DFT results

r2SCAN run on InRuSc [I4mm] (remark: doubtful: the gap is so narrow that the bands may be inverted) finished: hole conductivity effective mass (directional harmonic mean) = 0.368 mₑ
PBEsol+D3 run on Sr2SbAsO6 [C2/m] (remark: doubtful) finished: hole conductivity effective mass (directional harmonic mean) = 0.844 mₑ
r2SCAN run on Sr3CaO12 [C2] finished: hole conductivity effective mass (directional harmonic mean) = 2.208 mₑ, ΔH_mix relative to SrO₃ (Aea2) and CaO₃ (Aea2) = 1.675 meV/atom
r2SCAN+SOC run on SnCd₂SiP₄ [I4̄] finished: hole conductivity effective mass (directional harmonic mean) = 0.307 mₑ